Calculated properties

We ran HSE06 on r2SCAN+rVV10 geometries on monoclinic ZrO₂, space group P21/c, doped with calcium (3.12% of cation sites) and containing 1.56% compensating oxygen vacancies (lattice-matched to the polar phase's (001) plane under 0% biaxial strain, own minimum-energy orientation, cation disorder from a single Zr₃₁CaO₆₃ SQS) (remark: not checked against measurements) and found that its ΔE vs. polar Pca21 film is -47.7 meV per formula unit.
We ran CCSD(T)//PBE0-D3(BJ) on the gas-phase reaction Sn(NMe2)(OiPr)3 → Sn(NMe2)(OiPr)2 + OiPr (remark: not checked against measurements; the program warned about an electronic state) and found that its DH_298 (bond dissociation enthalpy) is 379.8 kJ/mol.
We ran RPBE on NiAl (CsCl prototype), Σ3 (112)[11̄0] symmetric tilt grain boundary, S on Ni site (one segregated atom for every 0.80 nm² of boundary) (remark: not checked against measurements) and found that its impurity segregation energy at the most favourable site with respect to a substitutional lattice site in bulk NiAl (negative = exothermic) is -0.63 eV.
When gaseous MoH5⁻ (triplet, anion of: molybdenum pentahydride) is calculated with ωB97X-D3(BJ), the Mo partial atomic charge (Hirshfeld) is 0.09 e, the least positive Hirshfeld partial charge among the hydrogen atoms is -0.30 e, the most positive hydrogen Hirshfeld atomic charge is -0.18 e, the net Hirshfeld spin population at the Mo site is 1.90, the lowest integrated spin density on a single H atom (Hirshfeld partitioning) is 0.00 and the highest Hirshfeld-partitioned spin population at a single H center is 0.03.
We ran ωB97M-V//ωB97X-D3(BJ) on the gas-phase dissociative electron attachment e⁻ + WCl → W + Cl⁻ (remark: not checked against measurements; a ground state's spin is unsure) and found that its thermodynamic threshold energy at 0 K is 0.70 eV.
We ran LDA on calcium-doped wurtzite ZnO (33.3% of cation sites) (σ = 0, Zn₃₂Ca₁₆O₄₈ SQS (one configuration), homogeneous P reversal, wurtzite → h-BN-like → inverted wurtzite) (remark: the same calculation in r2SCAN+rVV10 missed its lab check; real films switch at far lower fields) and found that its ideal coercive field from the steepest point of the switching energy profile, forward is 9.6 MV/cm and its intrinsic coercive field from the maximum slope of the switching path, backward is 9.6 MV/cm.
When interstitial Ni in monoclinic HfO2 (P21/c) (charge 0, atom: O with 1 Ni at 1.87 Å and 3 Hf at 2.09 to 2.21 Å, 1.9 Å from the defect) is calculated with HSE06 ΔSCF on r2SCAN geometries (remark: such values missed their lab check), the O 1s core-level shift relative to the same site in the perfect crystal is 0.73 eV and the O 1s core-level shift with respect to the site-averaged pristine bulk value is 0.47 eV.
When ThSi2-type BaGe₂ (No. 141) (at the r2SCAN equilibrium geometry) is calculated with r2SCAN + Boltzmann transport with a constant mean free path (remark: not checked against measurements), the orbital MR (B ⊥ I, Bλ = 100 T nm, three-axis average) is 3.4 %, the orbital MR (B ⊥ I, Bλ = 1000 T nm, three-axis average) is 76 %, the longitudinal orbital MR ratio [ρ(B) − ρ(0)]/ρ(0) at Bℓ = 100 T nm, three-axis mean is 1.8 % and the longitudinal orbital MR ratio [ρ(B) − ρ(0)]/ρ(0) at Bℓ = 1000 T nm, three-axis mean is 27 %.